1. Hg3Mg3Se5Te in P3m1, #156: DFT-PBEsol elastic tensor component C44 11.94 GPa, polycrystalline Poisson's ratio ν (Hill average) 0.367, polycrystalline longitudinal sound velocity 3.333 km s⁻¹, v_t (polycrystal) 1.527 km s⁻¹, Debye temperature from elastic wave velocities 167.8 K
2. hafnium molybdenum carbide (Hf2Mo2C3) in I4/mmm, #139: SevenNet-0 (machine-learned potential) elastic tensor component C44 61.63 GPa, polycrystalline Poisson's ratio ν (Hill average) 0.331, polycrystalline longitudinal sound velocity 5.580 km s⁻¹, v_t (polycrystal) 2.806 km s⁻¹, Debye temperature from elastic wave velocities 402.2 K
3. AlB2Hf4Te in P-6m2, #187: MACE-MPA-0 (machine-learned potential) elastic tensor component C44 96.31 GPa, polycrystalline Poisson's ratio ν (Hill average) 0.274, polycrystalline longitudinal sound velocity 4.808 km s⁻¹, v_t (polycrystal) 2.683 km s⁻¹, Debye temperature from elastic wave velocities 337.9 K
4. MgCd4SeTe4 in R3m: PET-OMAD-S+D3(BJ) (machine-learned potential) elastic tensor component C44 9.56 GPa, polycrystalline Poisson's ratio ν (Hill average) 0.381, polycrystalline longitudinal sound velocity 3.292 km s⁻¹, v_t (polycrystal) 1.444 km s⁻¹, Debye temperature from elastic wave velocities 153.6 K
5. Ru2AlCu in R-3m: PET-OMat-S (machine-learned potential) elastic tensor component C44 69.10 GPa, polycrystalline Poisson's ratio ν (Hill average) 0.327, polycrystalline longitudinal sound velocity 5.758 km s⁻¹, v_t (polycrystal) 2.919 km s⁻¹, Debye temperature from elastic wave velocities 408.0 K
6. YScCuAg intermetallic in P4mm, #99: PET-MAD-S 1.6 (machine-learned potential) elastic tensor component C44 34.33 GPa, polycrystalline Poisson's ratio ν (Hill average) 0.307, polycrystalline longitudinal sound velocity 4.303 km s⁻¹, v_t (polycrystal) 2.272 km s⁻¹, Debye temperature from elastic wave velocities 276.9 K
7. HgZn7S8 in P3m1: PET-MAD-S 1.6 (machine-learned potential) elastic tensor component C44 25.45 GPa, polycrystalline Poisson's ratio ν (Hill average) 0.318, polycrystalline longitudinal sound velocity 4.882 km s⁻¹, v_t (polycrystal) 2.521 km s⁻¹, Debye temperature from elastic wave velocities 308.0 K
8. ordered InP0.4As0.6 in R3m, #160: DFT-PBEsol elastic tensor component C44 24.95 GPa, polycrystalline Poisson's ratio ν (Hill average) 0.294, hardness (Vickers, empirical estimate) 4.291 GPa, polycrystalline longitudinal sound velocity 4.294 km s⁻¹, v_t (polycrystal) 2.319 km s⁻¹, Debye temperature from elastic wave velocities 256.7 K